Task: estimate the r2SCAN+rVV10 result for the reaction N-H* + Ge(OMe)4 → N-Ge(OMe)3* + MeOH (first ligand exchange) on NH2/NH-terminated β-Si3N4(0001) (6.0 and 6.0 nm⁻², respectively) (1.50 nm² supercell).
Answer: slab HOMO energy vs. vacuum before reaction -4.24 eV, E_LUMO − E_vac of the slab before reaction -0.54 eV and change in the slab's outward dipole per supercell on going from the initial surface to the saddle point -0.22 e Å

Q: What does r2SCAN+rVV10 give for the reaction O-AlEt2* + N2H4 → O-AlEt(NHNH2)* + C2H6 (co-reactant's ligand exchange; following O-H* + AlEt3 → O-AlEt2* + C2H6; the grafted Al is bonded to one O and one OH of the surface) on (101) surface of α-cristobalite SiO2 with 4.9 Q³ silanols per nm² (1.63 nm² supercell)?
A: The highest occupied orbital energy E_HOMO of the reacted slab (vacuum level at zero, any gaseous product desorbed) is -5.82 eV, the E_LUMO − E_vac of the slab after reaction, with any gaseous byproduct removed is -1.14 eV and the outward dipole moment change Δμ per cell after the reaction step, relative to the surface before it, excluding any gas-phase product is 0.63 e Å.

Q: What does r2SCAN+rVV10 give for the etch step (*Ge)GeH3 → *GeH + GeH2(g) (GeH2 leaving; once the site has reacted with 2 H2) on (100) surface of Si0.5Ge0.5 in the 2×1 reconstruction with one H at each end of every dimer (1.22 nm² surface cell) (remark: its k-points omit Γ, so the gap may be too wide; one random arrangement of the alloy)?
A: The slab HOMO energy vs. vacuum before the reaction step is -5.10 eV and the vacuum-aligned LUMO level of the starting slab is -3.30 eV.

Task: estimate the r2SCAN+rVV10 result for the etch step (*Si)2(*SiCl)CCl → the surface without it + CCl2(g) (CCl2 leaving, with its neighbour's Cl; C in place of the reacting Si atom) on Cl-terminated Si(100)-(2×1) (one Cl per dimer atom) (1.18 nm² surface cell) (remark: its k-points omit Γ, so the gap may be too wide).
Answer: slab HOMO energy vs. vacuum before the reaction step -6.22 eV and vacuum-aligned LUMO level of the starting slab -4.77 eV

Task: estimate the r2SCAN+rVV10 result for the etch step (*Ge)2GeBr2 → the surface without it + GeBr2(g) (GeBr2 leaving; once the site has reacted with 1 Br2) on Br-terminated Ge(100)-(2×1) (one Br per dimer atom) (1.28 nm² surface cell) (remark: includes the strain of a crowded layer; its k-points omit Γ, so the gap may be too wide; one ligand starts as a bridge to another atom; other bonds change too).
Answer: highest occupied orbital energy ε_HOMO of the slab relative to E_vac (post-step, any volatile product removed) -6.14 eV and vacuum-referenced energy of the slab's lowest unoccupied state after reaction and desorption of any volatile product -5.73 eV

Task: estimate the r2SCAN+rVV10 result for the reaction PH3(g) → PH2* + H* (dissociative adsorption; PH2 goes to the Al atom and H to the N atom) at two top atoms that face each other across a trough (bare Al and bare N) on pristine (10-10) facet of AlN (1.23 nm² supercell) (remark: its k-points omit Γ, so the gap may be too wide).
Answer: slab HOMO energy vs. vacuum before reaction -5.83 eV and E_LUMO − E_vac of the slab before reaction -2.42 eV